Computed values

## ZrSn2O6 [Pnnm]
HSE06 results
magnetization M: 0.00 μB per atom

## Sr4LaAsSe4 [I4/m]
r2SCAN+rVV10 results
B0: 50 GPa

## La3Mg3HfNbO12 [Ia-3]
r2SCAN results
B0: 141 GPa

## ThB4O8 [C2/m], (110) surface
r2SCAN results
surface energy γ: 0.79 J m-2

## Ta36N36H [Pm], no spin
r2SCAN results
theoretical energy gap: 0.00 eV

## ZrSiO4 [Ia-3d]
PBEsol results
B0: 167 GPa
expt.: ZrSiO4 (zircon, I41/amd): bulk modulus = 227.9 GPa (single crystal, 298 K, adiabatic, nonmetamict)

## LaCu2O4(0 1 0) surface [C2/c]
r2SCAN+U+rVV10 results
surface energy γ: 1.43 J m-2

## V2SiO4 [Pmma]
r2SCAN results
formation energy: -2.59 eV per atom

## Na2NbI6(0001) surface [R-3]
HSE06, as a correction to r2SCAN+rVV10 results
ionisation potential at the HSE06 level: 6.27 eV
EA (HSE06, most stable surface): 5.18 eV

## Zn2Sn3Sb2O13 [P-1], (111) surface
r2SCAN results
remark: may be polar
surface energy γ: 1.38 J m-2

## KTeO3F [P21/c]
r2SCAN+rVV10 results
rigidity modulus: 9 GPa
Young's modulus: 26 GPa

## K5LiIn2NHS5 [P1], gap: HSE06, wavelength: 589, thickness: 500
r2SCAN+rVV10 with independent particles and HSE06's gap, at 589 nm results
refractive index n at 589 nm (below the direct band gap): 2.00
birefringence Δn at 589 nm for a photon energy below the direct gap: 0.056

## Ba5Hf3C2O10 [Pmma]
the study of doping limits (r2SCAN, against HSE06's band edges) results
p-type dopability limit above the valence band edge: 3.36 eV

## ZrOS [P213]
r2SCAN results
formation energy: -2.80 eV per atom

## Sc2Os [I4/mcm]
r2SCAN results
magnetization M: 0.00 μB per atom

## HgAl2SiO6(1 0 0) surface [P21/c]
r2SCAN results
surface energy γ: 0.96 J m-2